Simulation summary

DFT-r2SCAN predicts that a neutral Sb vacancy (V(Sb)) in half-Heusler yttrium platinum antimonide (under antimony-rich conditions) (remark: ends as Pt on Sb's site beside a vacancy of Pt) has a formation enthalpy of 3.47 eV.
r2SCAN with HSE06 band edges predicts that N at the O position (N(O)) in thoreaulite (SnTa₂O₆) (crystallographic site 8f, atomic coordinates (0.22, 0.06, 0.35)) (remark: further charges may be stable) has an unpaired electron count at charge 0 of 1 and an unpaired electron count at charge -1 of 0.00.
DFT-r2SCAN gives the random-alloy phase of LaRh₀.₅Pt₀.₅ (No. 63) a cell volume per atom of 24.5 Å³ per atom.
r2SCAN+rVV10 predicts that Ag₂ZnSiTe₄ (No. 82) has a shortest Si–Te distance of 2.53 Å, a shortest Zn–Te distance of 2.63 Å and a shortest Ag–Te distance of 2.75 Å.
r2SCAN with HSE06 band edges gives a Ba vacancy (V(Ba)) in BaCa₂(CO₃)₂F₂ (No. 63) (remark: further charges may be stable) a luminescence band width at 300 K for capture of an electron by the defect with charge -1 of 0.81 eV.
DFT-HSE06 gives the random-alloy phase of MoS₀.₄₈₆Se₁.₅₁₄ (No. 160) a conduction band edge near k = (0.33, 0.34, 0.5) relative to the VBM of 1.50 eV and a conduction band edge near k = (0.33, 0.33, 0) relative to the VBM of 1.51 eV.
r2SCAN with HSE06 band edges gives Zr at the La position (Zr(La)) in lanthanum orthoantimonate (No. 14) (remark: further charges may be stable) a transition level ε(1+/1-) measured from the VBM of 3.77 eV and a transition level ε(1+/1-) measured down from the CBM of 1.19 eV.
r2SCAN with HSE06 band edges gives antisite La on the Zn sublattice (La(Zn)) in BaLa₂ZnO₅ (No. 140) (remark: further charges may be stable) an unpaired electron count at charge +1 of 0.00 and an unpaired electron count at charge 0 of 1.
DD-RSH-CAM predicts that Ge at the As position (Ge(As)) in As₂SO₆ (No. 18) (remark: further charges may be stable) has a transition level ε(1+/1-) measured from the VBM of 2.98 eV and a transition level ε(1+/1-) measured down from the CBM of 4.48 eV.
DFT-r2SCAN gives the (0 0 1) face of Mg₆Ir (No. 63) (terminated by 2 Mg, with Mg beneath and, on the other side, Mg-terminated, with Mg₂Ir beneath) a mean surface energy γ of 1.04 J/m² and a mean direction-averaged surface stress (tensile positive) of 1.2 N/m.
r2SCAN with HSE06 band edges gives a F vacancy (V(F)) in SrCuSeF (No. 129) a transition level ε(1+/0) measured from the VBM of 1.67 eV and a transition level ε(1+/0) measured down from the CBM of 0.81 eV.
DFT-HSE06 predicts that the (0001) face of Sr₁₄Al₈Ge₃ (No. 148) (terminated by half a layer of Sr, with Al beneath, from the bulk band edges) has a VBM depth below vacuum of 2.75 eV.
r2SCAN+rVV10 with HSE06 band edges gives a Si vacancy (V(Si)) in stannite Cu₂CdSiTe₄ (No. 121) (at the defect's most favorable μ limit) a defect formation energy at the valence band maximum (q = +2) of 1.97 eV and a defect formation energy at the valence band maximum (q = -4) of 5.94 eV.
r2SCAN with HSE06 band edges predicts that K at the Ba position (K(Ba)) in hexagonal perovskite Ba₅Ta₄O₁₅ (at (0, 0, 0), Wyckoff 1a) (remark: further charges may be stable) has an unpaired electron count at charge 0 of 1 and an unpaired electron count at charge -1 of 0.00.
r2SCAN+rVV10 predicts that the (0 0 1) face of ordered Sn₀.₂Ge₀.₈Te (No. 71) (terminated by half a layer of SnTe, with Ge beneath) has a shift of the outer Sn atoms toward the vacuum, relative to the slab midplane of -0.22 Å and a shift of the outer Te atoms toward the vacuum, relative to the slab midplane of -0.11 Å.
DFT-r2SCAN gives the (100) surface of V2Ru3Zn (P4/mmm) (ending in half a plane of V2Zn over 3 Ru) an E_surf of 2.92 J/m².
DFT-HSE06 predicts that antisite Au on the K sublattice (Au(K)) in K₂Au₂SnS₄ (No. 2) (site multiplicity 2, Wyckoff letter i, coordinates 0.21, 0.19, 0.58) has a transition level ε(0/2-) measured from the VBM of 2.08 eV and a transition level ε(0/2-) measured down from the CBM of 0.58 eV.
DFT-r2SCAN predicts that the (1 0 1) face of LaMnCoGe₂ (No. 119) (Ge-terminated, with Mn beneath) has a work function of 4.61 eV.
r2SCAN with HSE06 band edges gives Cl at the O position (Cl(O)) in CaBi₂O₄ (No. 12) (site multiplicity 4, Wyckoff letter i, coordinates 0.37, 0, 0.04) (remark: further charges may be stable) an unpaired electron count at charge +1 of 0.00 and an unpaired electron count at charge 0 of 1.
r2SCAN+rVV10 with HSE06 band edges predicts that an Ac vacancy (V(Ac)) in actinium chloride (No. 176) (remark: further charges may be stable) has an unpaired electron count at charge +3 of 0.00, an unpaired electron count at charge +2 of 1, an unpaired electron count at charge +1 of 0.00, an unpaired electron count at charge -1 of 0.00, an unpaired electron count at charge -2 of 1 and an unpaired electron count at charge -3 of 0.00.
DD-RSH-CAM predicts that S vacancy in rock-salt BaS (Fm-3m) (remark: further charges may be stable) has a transition level ε(2+/1+) measured from the VBM of 2.37 eV, a transition level ε(2+/1+) measured down from the CBM of 1.52 eV, a transition level ε(1+/0) measured from the VBM of 3.55 eV and a transition level ε(1+/0) measured down from the CBM of 0.34 eV.
DFT-r2SCAN gives the (11-1) surface of Ag2NiRhO4 (P2/m) (ending in 2 O over Ag2NiRh) an E_surf of 0.98 J/m².
DFT-HSE06 predicts that the (010) surface of Ba4MnTaO8 (Cmmm) (ending in Ba2O2 over MnTaO4, from the bulk band edges) has a VBM depth below vacuum of 3.04 eV.
r2SCAN with HSE06 band edges gives a native O interstitial (Oᵢ) in molybdenum(VI) oxide (No. 33) a zero-phonon transition energy for hole capture by the q = 0 defect of 1.88 eV, a lattice relaxation energy for hole capture by the 0 charge state of 1.20 eV, an average vibrational quantum for hole capture by a center of charge 0 of 54 meV, a lower-bound Huang-Rhys factor for capture of a hole by the defect with charge 0 of 22.1, a classical barrier ΔEb for non-radiative hole capture in the 0 charge state of 0.10 eV and an Eem (radiative h⁺ capture, initial charge 0) of 0.68 eV.
r2SCAN+rVV10 gives the (1 1̄ 0) face of AgP₁₅ (No. 2) (AgP₃-terminated, with 2 P beneath) a mean in-plane tensile surface stress of -0.3 N/m.
r2SCAN+U gives the (0 0 1) face of SrV₄O₁₀ (No. 2) (O-terminated, with 2 O, 2 O, O and 4 V beneath) a shift of the outer O atoms toward the vacuum, relative to the slab midplane of 0.00 Å.
PBE0 predicts that a Sn–H defect pair (Sn(In)–Hᵢ) in bixbyite indium(III) oxide (No. 206) has a binding energy (> 0 is attractive) for (Sn(In)-Hᵢ) (q = +2) formed from Sn(In) (q = +1) + Hᵢ (q = +1) of -0.31 eV.
r2SCAN+rVV10 predicts that Eu(NH₃)₂(BH₄)₂ (No. 60) has a monolayer thickness between outermost atomic centers of 5.96 Å, an interlayer distance in the bulk crystal of 6.18 Å and a shortest interlayer contact distance d_min of 2.22 Å.
r2SCAN+rVV10 with HSE06 band edges gives interstitial Sr in Sr2ZnP2 (Cmc21) (in the growth that favours it most) (remark: further charges may be stable) a formation energy for EF in the middle of the band gap of 2.19 eV.
r2SCAN with HSE06 band edges predicts that K on Ba's site in BaCaO2 (Pnma) (remark: further charges may be stable) has a transition level ε(0/1-) measured from the VBM of 0.77 eV and a transition level ε(0/1-) measured down from the CBM of 3.49 eV.
DFT-r2SCAN gives the (010) surface of La4CuO7 (C2/m) (ending in La4CuO7 over La4CuO7, from the bulk band edges) a conduction band minimum below the vacuum level of 2.71 eV.
r2SCAN+rVV10 with HSE06 band edges gives antisite Th on the Sr sublattice (Th(Sr)) in Rb₂SrThS₄ (No. 10) (remark: further charges may be stable) a transition level ε(2+/1+) measured from the VBM of 2.55 eV and a transition level ε(2+/1+) measured down from the CBM of 0.65 eV.